r2SCAN with a full core hole predicts that an O atom (neighbours Ga at 1.86 Å (which has 4 O), In at 2.15 Å (6 O), In at 2.20 Å (6 O), In at 2.32 Å (7 O)) in amorphous multicomponent oxide with In, Ga and Zn cations in a mole ratio of 10:1:1 (pristine, quenched model 1, 1 eV broadening, energies calibrated against the measured ZnO peak) (remark: such values missed their lab check; a learned potential made the glass) has a photon energy at which the O K-edge absorption cross section first reaches 0.25 Mb of 532.20 eV, a centre of gravity of the oxygen K-edge X-ray absorption spectrum over 528–548 eV of 538.60 eV, an O K-edge XAS peak position (1st of 2 peaks) of 533.7 eV and an O K-edge NEXAFS peak energy (2nd peak out of 2) of 538.5 eV.

r2SCAN with half a core hole predicts that a random O atom in amorphous In-Ga-Zn oxide (In:Ga:Zn = 2:2:1) (defect-free) (remark: such values missed their lab check; a learned potential made the glass) has a mean O K-edge absorption onset over 32 sites (cross-section threshold 0.25 Mb, 1 eV broadening, calibrated to the measured ZnO peak) of 531.82 eV, a minimum O K-edge absorption onset over 32 sites (cross-section threshold 0.25 Mb, 1 eV broadening, calibrated to the measured ZnO peak) of 530.79 eV, a maximum O K-edge absorption onset over 32 sites (cross-section threshold 0.25 Mb, 1 eV broadening, calibrated to the measured ZnO peak) of 533.44 eV, a standard deviation (1σ) of the O K-edge absorption onset over 32 sites of 0.58 eV, an onset energy of oxygen K-shell absorption (0.25 Mb crossing, 1 eV spectral broadening, calibrated with the measured ZnO peak, average of the 7 atoms with bonds to 2 In and 1 Ga) of 531.69 eV and an onset energy of oxygen K-shell absorption (0.25 Mb crossing, 1 eV spectral broadening, calibrated with the measured ZnO peak, average of the 3 atoms with bonds to 3 In and 1 Zn) of 531.64 eV.

r2SCAN with half a core hole gives an O atom (of a hydroxyl; neighbours Ga at 1.84 Å (which has 4 O), In at 2.17 Å (6 O); H at 0.997 Å; 1.0 Å from the defect) at interstitial H (charge +1; as a hydroxyl; nearest metals Zn at 2.4 Å, Ga at 2.4 Å, In at 2.7 Å, Zn at 3.1 Å and In at 3.1 Å) in amorphous In-Ga-Zn oxide (In:Ga:Zn = 1:3:2) (1 eV broadening, energy scale calibrated to ZnO's measured peak) (remark: such values missed their lab check; a learned potential made the glass) a photon energy at which the O K-edge absorption cross section first reaches 0.25 Mb of 533.09 eV, a centre of gravity of the oxygen K-edge X-ray absorption spectrum over 528–548 eV of 540.53 eV, an O K-edge XAS peak position (1st of 3 peaks) of 535.3 eV, an O K-edge NEXAFS peak energy (2nd peak out of 3) of 541.1 eV and an O K-edge absorption peak energy (3rd of 3 peaks) of 544.4 eV.

r2SCAN with half a core hole predicts that an O atom (neighbours Ga at 1.87 Å (which has 4 O), Ga at 1.91 Å (5 O), In at 2.14 Å (4 O); 3.65 Å from the defect) at an O vacancy (charge 0; the missing O was bonded to 2 In and 2 Zn; nearest metals In at 2.1 Å, In at 2.1 Å, Zn at 2.5 Å, Zn at 2.6 Å and Ga at 3.7 Å) in low-density amorphous InGaZnO4 (5.24 g/cm³) (1 eV smearing, energy calibration from the experimental ZnO peak position) (remark: such values missed their lab check; a learned potential made the glass; includes a lasting rearrangement of the glass) has a photon energy at which the O K-edge absorption cross section first reaches 0.25 Mb of 531.95 eV, a centre of gravity of the oxygen K-edge X-ray absorption spectrum over 528–548 eV of 539.15 eV, an O K-edge XAS peak position (1st of 2 peaks) of 537.3 eV and an O K-edge NEXAFS peak energy (2nd peak out of 2) of 539.4 eV.